DFT results

With r2SCAN, we obtain for Ca2Ni4Sn3Ge in P-4m2 a ⟨q_Bader⟩(Ca) of 1.41 e, a ⟨q_Bader⟩(Ni) of -0.54 e, a ⟨q_Bader⟩(Sn) of -0.11 e and a ⟨q_Bader⟩(Ge) of -0.32 e.